crystal; symmetry; functional; calculated width of the largest electronic gap close to E_F [eV]; calculated ε(lowest unoccupied) − ε(highest occupied) [eV]
TiGeO4; Cm; HLE17; 2.387; 2.387